Calculated properties

According to LAK on r2SCAN geometries, an O atom (bonded to 1 In, 2 Ga and 1 Zn; to 1 In, 1 Ga and 1 Zn without the defect; 2.57 Å from the defect) at interstitial H (charge -1; as H on metal; nearest metals Ga at 1.8 Å, In at 1.9 Å, Ga at 2.2 Å, Ga at 3.2 Å and Ga at 3.3 Å) in a-InGaZnO (In:Ga:Zn = 1:4:1) (remark: such values missed their lab check; a learned potential made the glass; usually not the lowest form at this charge; includes a lasting rearrangement of the glass) has a quadrupole coupling C_Q of ¹⁷O of -2.87 MHz.
According to HSE06 on r2SCAN geometries, an O atom (bonded to 4 Ga; 3.24 Å from the defect) at interstitial H (charge -1; as H on metal; nearest metals Ga at 1.5 Å, In at 2.3 Å, Ga at 3.2 Å, In at 3.3 Å and Ga at 3.3 Å) in a-In-Ga-O (cation ratio In:Ga = 1:1) (remark: such values missed their lab check; a learned potential made the glass; usually not the lowest form at this charge) has a quadrupole coupling C_Q of ¹⁷O of 4.16 MHz.
According to LAK on r2SCAN geometries, an O atom (bonded to 4 In; 3.33 Å from the defect) at an O vacancy holding two H (charge +2; as one H on metal and a hydroxyl; the missing O was bonded to 3 In and 1 Ga; nearest metals Ga at 1.8 Å, In at 2.2 Å, In at 2.5 Å, In at 2.8 Å and In at 3.6 Å) in a-InGaZnO (In:Ga:Zn = 10:1:1) (remark: such values missed their lab check; a learned potential made the glass; includes a lasting rearrangement of the glass; the sign means little, as η is near 1) has a quadrupole coupling C_Q of ¹⁷O of -1.44 MHz.
According to LAK on r2SCAN geometries, an O atom (bonded to 1 Ga and 3 Zn; 3.35 Å from the defect) at an O vacancy (charge 0; the missing O was bonded to 1 Ga and 3 Zn; nearest metals Zn at 1.6 Å, Zn at 1.7 Å, Ga at 1.8 Å, Zn at 2.3 Å and Zn at 3.5 Å) in a-Ga-Zn-O (cation ratio Ga:Zn = 1:2) (remark: such values missed their lab check; a learned potential made the glass) has a quadrupole coupling C_Q of ¹⁷O of 2.30 MHz.
At the LAK on r2SCAN geometries level, an O atom (bonded to 3 Ga; 3.42 Å from the defect) at interstitial H (charge -1; as a hydroxyl; nearest metals Zn at 2.4 Å, In at 2.5 Å, In at 2.5 Å, Ga at 2.7 Å and Ga at 2.7 Å) in a-InGaZnO (In:Ga:Zn = 2:3:1) (remark: such values missed their lab check; a learned potential made the glass; metals trap two of the electrons, and in HSE06 such forms are almost never as stable as charge +1) shows a quadrupole coupling C_Q of ¹⁷O of 5.89 MHz.
At the HSE06 on r2SCAN geometries level, an O atom (bonded to 2 In and 1 Ga; 3.17 Å from the defect) at an O vacancy holding one H (charge -1; as H on metal; the missing O was bonded to 1 In and 2 Ga; nearest metals Ga at 1.7 Å, Ga at 1.9 Å, In at 1.9 Å, In at 3.2 Å and In at 3.3 Å) in a-In-Ga-O (cation ratio In:Ga = 2:1) (remark: such values missed their lab check; a learned potential made the glass; it may ionize in a larger cell; metals trap two of the electrons, and in HSE06 such forms are almost never as stable as charge +1; the sign means little, as η is near 1) shows a quadrupole coupling C_Q of ¹⁷O of 4.82 MHz.
At the LAK on r2SCAN geometries level, an O atom (bonded to 2 In and 1 Ga; 2.61 Å from the defect) at an O vacancy (charge +2; the missing O was bonded to 2 Ga and 1 Zn; nearest metals Ga at 2.0 Å, Zn at 2.2 Å, Ga at 2.2 Å, Ga at 2.9 Å and Ga at 2.9 Å) in a-InGaZnO (In:Ga:Zn = 1:3:2) (remark: such values missed their lab check; a learned potential made the glass) shows a quadrupole coupling C_Q of ¹⁷O of 4.64 MHz.
At the HSE06 on r2SCAN geometries level, an O atom (bonded to 3 In; 2.75 Å from the defect) at interstitial H (charge -1; as H on metal; nearest metals Zn at 1.7 Å, In at 2.1 Å, In at 3.0 Å, Zn at 3.3 Å and In at 3.9 Å) in a-In-Zn-O (cation ratio In:Zn = 2:1) (remark: such values missed their lab check; a learned potential made the glass; usually not the lowest form at this charge) shows a quadrupole coupling C_Q of ¹⁷O of 4.89 MHz.
According to LAK on r2SCAN geometries, an O atom (bonded to 4 Zn at 1.95 to 2.02 Å) in amorphous In-Ga-Zn oxide (In:Ga:Zn = 1:1:4) (defect-free, quenched sample 5) (remark: such values missed their lab check; a learned potential made the glass; the sign means little, as η is near 1) has a quadrupole coupling C_Q of ¹⁷O of -1.63 MHz.
At the LAK on r2SCAN geometries level, an O atom (bonded to 4 In; 3.25 Å from the defect) at interstitial H (charge +1; as a hydroxyl; nearest metals Ga at 2.3 Å, In at 2.4 Å, In at 2.6 Å, Ga at 2.7 Å and In at 2.9 Å) in a-In-Ga-O (cation ratio In:Ga = 1:2) (remark: such values missed their lab check; a learned potential made the glass) shows a quadrupole coupling C_Q of ¹⁷O of -2.82 MHz.
According to HSE06 on r2SCAN geometries, an O atom (bonded to 3 In; 3.84 Å from the defect) at an O vacancy holding one H (charge +1; as H on metal; the missing O was bonded to 4 In; nearest metals In at 2.0 Å, In at 2.4 Å, In at 2.4 Å, In at 2.9 Å and In at 3.4 Å) in a-In-Zn-O (cation ratio In:Zn = 5:1) (remark: such values missed their lab check; a learned potential made the glass) has a quadrupole coupling C_Q of ¹⁷O of 5.13 MHz.
At the r²SCAN level, an O atom (bonded to 3 In and 1 Zn; 2.58 Å from the defect) at an O vacancy holding one H (charge -1; as H on metal; the missing O was bonded to 2 In and 1 Ga; nearest metals Ga at 1.6 Å, In at 1.7 Å, In at 2.4 Å, Zn at 3.3 Å and Zn at 3.7 Å) in a-InGaZnO (In:Ga:Zn = 5:1:6) (remark: such values missed their lab check; a learned potential made the glass; it may ionize in a larger cell; metals trap two of the electrons, and in HSE06 such forms are almost never as stable as charge +1) shows a quadrupole coupling C_Q of ¹⁷O of 3.61 MHz and a field-gradient asymmetry η of 0.44.
According to r²SCAN, an O atom (bonded to 2 Ga and 1 Zn; 3.09 Å from the defect) at interstitial H (charge -1; as H on metal; nearest metals Zn at 1.6 Å, Zn at 1.8 Å, Ga at 3.1 Å, Ga at 3.1 Å and Zn at 3.3 Å) in a-Ga-Zn-O (cation ratio Ga:Zn = 1:1) (remark: such values missed their lab check; a learned potential made the glass; usually not the lowest form at this charge) has a quadrupole coupling C_Q of ¹⁷O of 5.30 MHz and a field-gradient asymmetry η of 0.45.
According to LAK on r2SCAN geometries, an O atom (bonded to 1 In and 3 Zn at 1.89 to 2.23 Å) in amorphous In-Zn oxide (In:Zn = 1:5) (defect-free, quenched sample 6) (remark: such values missed their lab check; a learned potential made the glass) has a quadrupole coupling C_Q of ¹⁷O of 4.76 MHz.
At the LAK on r2SCAN geometries level, an O atom (bonded to 2 In, 1 Ga and 1 Zn; 3.82 Å from the defect) at interstitial H (charge +1; as a hydroxyl; nearest metals Zn at 2.4 Å, In at 2.7 Å, In at 2.7 Å, Zn at 2.9 Å and Zn at 3.0 Å) in a-InGaZnO (In:Ga:Zn = 2:1:3) (remark: such values missed their lab check; a learned potential made the glass; the sign means little, as η is near 1) shows a quadrupole coupling C_Q of ¹⁷O of 1.94 MHz.
According to LAK on r2SCAN geometries, an O atom (bonded to 3 In and 1 Ga; 3.29 Å from the defect) at an O vacancy (charge 0; the missing O was bonded to 3 In; nearest metals In at 1.6 Å, In at 2.2 Å, In at 2.6 Å, In at 2.8 Å and Ga at 3.0 Å) in amorphous In-Ga oxide (In:Ga = 3:1) (remark: such values missed their lab check; a learned potential made the glass) has a quadrupole coupling C_Q of ¹⁷O of -1.51 MHz.